Calculated properties

crystal; symmetry; system; theory; remark; result; observed
HfMoN2; P-3m1; -; GGA-PBEsol; -; mean magnitude of the group velocity on the Fermi surface 3.892 10⁵ m/s; -
CuScO2; R-3m; in the CuInO2 lattice; GGA-PBEsol; -; "⟨d_NN⟩ 1.933 Å; mean distance d_avg of the 6 nearest atoms from the Sc site 2.166 Å"; -
In2AlGaO6; R3; -; PET-OMAD-S+D3(BJ) (machine-learned potential); -; V/N 10.7 Å^3/atom; -
ZrPtSe2Te2; -; isolated sheet, -1.5% in-plane biaxial strain; WC; doubtful; electron affinity 4.54 eV; -
ordered Mo0.75W0.25S2; -; isolated sheet, +0.8% in-plane biaxial strain; GGA-PBE; -; IP 5.82 eV; -
KNiZr2F11; P-1; -; PBE+U; -; V/N 15.1 Å^3/atom; -
TiVGe2; R-3m; -; GGA-PBE; -; heat of formation -0.19 eV/atom; -
NaSbOSe; R3m; -; PBE+U; -; reciprocal of the direction-averaged inverse hole effective mass 1.029 m_e; -
ZrVTe8; P422; -; PET-OMat-S (machine-learned potential); -; lowest q = 0 optical phonon frequency ν_opt (minus sign if imaginary) 60.77 1/cm; -
rutile-type ZrO2; -; (001)-plane biaxial strain: -2.25%; GGA-PBEsol; without LO-TO splitting; highest phonon wavenumber at q = 0 (without LO–TO splitting) 808 1/cm; unstrained ZrO2 (monoclinic, P21/c): highest zone-centre phonon 757 cm⁻¹ (highest Raman-active mode, Raman spectroscopy)
Mn2NH; R-3m; on the lattice of Mn2NF; GGA-PBEsol; -; net spin moment 1.53 μ_B/atom; -
Cu2MnPtS4; I-42m; -; MACE-MPA-0 (machine-learned potential); -; incompressibility 69 GPa; -